CGe4 (#160) by r2SCAN meta-GGA => volume per atom 18.4 Å³ per atom